Simulation summary

Calculations on the initial uptake of HfCl4 after the inhibitor hexafluoroacetylacetone (enol) (100 Pa; a layer with a one-molecule gap in each cell wherever it stays) on bare W(110) versus amorphous Si3N4 with 4.3 NH2 and 4.3 NH per nm² (precursor at 10 Pa) with transition-state theory on r2SCAN+rVV10 (no better than guessing on published processes) (remark: this method missed its lab check on sticking probabilities; first steps on ideal surfaces, not a film's selectivity; one patch of a glass that a learned potential made; the slab has a lower form; this approach missed its lab check on selectivity; uptake on Si3N4 may be too high; uptake on W(110) may be too high) yield a log10[uptake rate on W(110) / uptake rate on Si3N4] at 150 °C of 0.0, a log10[uptake rate on W(110) / uptake rate on Si3N4] at 250 °C of 0.5 and a log10[uptake rate on W(110) / uptake rate on Si3N4] at 350 °C of 1.0.